Q: What does vdW-DF3-opt1 give for monoclinic In<sub>2</sub>Ga<sub>3</sub>P<sub>4</sub>As (space group Cm, No. 8)?
A: The calculated ε(lowest unoccupied) − ε(highest occupied) is 0.178 eV.

Q: What does SOGGA give for the point defect As<sub>Cu</sub> in stannite-type CZGeSe (1 in 8)?
A: The calculated ε(lowest unoccupied) − ε(highest occupied) is 0.000 eV.

Q: What does B1WC give for a neutral N interstitial in Sc2InN3 (space group Pmmm) (24-atom cell)?
A: The calculated ε(lowest unoccupied) − ε(highest occupied) is 0.835 eV, the total magnetization of the cell is 1 μB and the maximum atom-resolved spin moment is 0.248 μB.

Q: What does GAM give for the point defect Cr<sub>Mn</sub> in cubic Sc<sub>2</sub>Mn<sub>2</sub>O<sub>7</sub> (space group Fd-3m, No. 227) (1 in 8)?
A: The calculated ε(lowest unoccupied) − ε(highest occupied) is 0.000 eV.

Q: What does revTPSS give for the point defect V<sub>S</sub><sup>0</sup> (next to 3 Mo) in monoclinic WMo<sub>3</sub>S<sub>2</sub>Te<sub>6</sub> (space group Cm, No. 8) (24-atom cell)?
A: The calculated ε(lowest unoccupied) − ε(highest occupied) is 0.000 eV.

Task: estimate the SG4 result for a neutral As-on-Sb antisite (next to 4 Al) in InAl3AsSb3 (space group Pm) (32-atom cell).
Answer: calculated ε(lowest unoccupied) − ε(highest occupied) 0.139 eV

Task: estimate the DFT (LDA) result for trigonal Ga<sub>3</sub>Al<sub>3</sub>P<sub>5</sub>Sb (space group P3m1, No. 156).
Answer: calculated ε(lowest unoccupied) − ε(highest occupied) 0.000 eV

Q: What does HISS give for the point defect v<sub>O</sub><sup>0</sup> in a sheet of vanadium trifluoride oxide (40-atom cell)?
A: The calculated ε(lowest unoccupied) − ε(highest occupied) is 3.208 eV and the total magnetization of the cell is 2 μB.

Q: What does hybrid DFT (HSE06) give for the point defect P<sub>Ge</sub> (site 8 of 11) in monoclinic ordered Ge<sub>0.6875</sub>Si<sub>0.3125</sub> (space group Cm, No. 8) (1 in 33)?
A: The calculated ε(lowest unoccupied) − ε(highest occupied) is 0.000 eV.

Task: estimate the DFT-PBEsol result for the point defect Cd<sub>Mg</sub> in tetragonal MgHfIr<sub>2</sub> (space group P4/mmm, No. 123) (1 in 8).
Answer: calculated ε(lowest unoccupied) − ε(highest occupied) 0.000 eV

Q: What does DFT (LDA) give for Pb substituting for Sn in Cu2HgSnTe4 (space group I-42m) (1 in 4)?
A: The calculated ε(lowest unoccupied) − ε(highest occupied) is 0.000 eV.

Q: What does DD-r2SCANH give for the point defect Sb<sub>S</sub> in monoclinic KNa<sub>2</sub>PO<sub>3</sub>S (space group Cm, No. 8) (1 in 4)?
A: The calculated ε(lowest unoccupied) − ε(highest occupied) is 2.997 eV, the total magnetization of the cell is 1 μB and the maximum atom-resolved spin moment is 0.303 μB.

Task: estimate the DFT (r2SCAN) result for the point defect As<sub>Sn</sub> in orthorhombic K<sub>2</sub>CdSn (space group Cmcm, No. 63) (1 in 8).
Answer: calculated ε(lowest unoccupied) − ε(highest occupied) 0.000 eV

Q: What does HSE06+D3(BJ) give for the point defect Ir<sub>Cu</sub> in orthorhombic copper(I) dicyanamide (space group Cmcm, No. 63) (1 in 6)?
A: The calculated ε(lowest unoccupied) − ε(highest occupied) is 1.052 eV, the total magnetization of the cell is 2 μB and the maximum atom-resolved spin moment is 1.448 μB.

Q: What does DFT-PBEsol give for the point defect S<sub>P</sub> (site 5 of 5) in monoclinic Ba<sub>2</sub>P<sub>7</sub>I (space group P2<sub>1</sub>/m, No. 11) (1 in 28)?
A: The calculated ε(lowest unoccupied) − ε(highest occupied) is 0.147 eV.

Task: estimate the SOGGA result for pilsenite (Bi<sub>4</sub>Te<sub>3</sub>).
Answer: calculated ε(lowest unoccupied) − ε(highest occupied) 0.000 eV

Task: estimate the LAK result for SC16 gallium monoarsenide (space group Pa-3, No. 205).
Answer: calculated ε(lowest unoccupied) − ε(highest occupied) 0.051 eV

Q: What does DFT (r2SCAN) give for a neutral Pd-on-Zr antisite (site 2 of 2) in ZrPdAs (space group P63/mmc) (36-atom cell)?
A: The calculated ε(lowest unoccupied) − ε(highest occupied) is 0.000 eV.

Q: What does hybrid DFT (HSE06) give for the point defect F<sub>i</sub><sup>0</sup> in monoclinic PbSn<sub>5</sub>Se<sub>6</sub> (space group C2/m, No. 12) (36-atom cell)?
A: The calculated ε(lowest unoccupied) − ε(highest occupied) is 0.000 eV.

Q: What does DFT-PBEsol give for triclinic Ag<sub>4</sub>Bi<sub>2</sub>Sb<sub>2</sub>TeSe<sub>7</sub> (space group P1, No. 1) (middle pair)?
A: The calculated ε(lowest unoccupied) − ε(highest occupied) is 0.000 eV.

Q: What does DFT (LDA) give for the point defect Cu<sub>i</sub><sup>0</sup> in rhombohedral InAl<sub>4</sub>As<sub>4</sub>Sb (space group R3m, No. 160) (40-atom cell)?
A: The calculated ε(lowest unoccupied) − ε(highest occupied) is 0.000 eV.

Task: estimate the hybrid DFT (HSE06) result for the point defect Se<sub>As</sub> (site 7 of 8) in monoclinic In<sub>2</sub>GaBAs<sub>4</sub> (space group Pm, No. 6) (1 in 16).
Answer: calculated ε(lowest unoccupied) − ε(highest occupied) 0.000 eV

Task: estimate the r2SCAN0 result for the point defect Rb<sub>Cs</sub> in double perovskite Cs<sub>2</sub>NaCeCl<sub>6</sub> (1 in 8).
Answer: calculated ε(lowest unoccupied) − ε(highest occupied) 5.987 eV, total magnetization of the cell 4 μB and maximum atom-resolved spin moment 0.984 μB

Q: What does DFT (LDA) give for the point defect Pd<sub>Ga</sub> (site 1 of 2) in monoclinic CaGa<sub>4</sub>O<sub>7</sub> (space group C2/c, No. 15) (12.5% Pd)?
A: The calculated ε(lowest unoccupied) − ε(highest occupied) is 0.525 eV.